[r²SCAN+rVV10] Sb(N3)3 in R-3, (20-25) surface: surface energy = 0.20 J/m²